When a-InGaZnO₄ (cooled at 270 K/ps) with interstitial H (structure 2, 168 atoms per cell) is calculated with HSE06 (relaxed in HSE06) (remark: a learned potential made the glass; not checked against measurements; the RPA puts such levels lower in energy), the transition level below conduction band (+1/-1, between each charge's most stable site, counting only the hydride at -1) is -0.82 eV and the transition level below conduction band (+1/-1, between each charge's most stable site) is -0.45 eV.